Simulation summary

Crystal, Symmetry, Case, Theory, Remark, Result
NbTlOI4, "C2, #5", -, r²SCAN+rVV10, -, min. optical phonon freq. (Γ point) 28 cm-1; highest Γ-point phonon frequency including LO–TO splitting 734 cm-1
SnPb3S3I2, "P3m1, #156", -, r²SCAN+rVV10, -, exfoliation energy normalised by in-plane area 14.2 meV/Å²
Bi2Pt2Li3, "R3m, #160", -, r²SCAN+rVV10, -, ρ_calc 10.59 g/cm3; energy relative to competing phases 18 meV/atom; energy of cohesion 3.69 eV/atom; N(EF) 0.37 per eV per atom
GeS2, "P42/nmc, #137", "gap: HSE06, wavelength: 589, thickness: 500", "r²SCAN with independent particles and HSE06's gap, where absorption reaches 1 per μm", "by direct transitions alone, 0.39 eV above the indirect gap", optical absorption edge taken at α = 1 μm⁻¹ 2.64 eV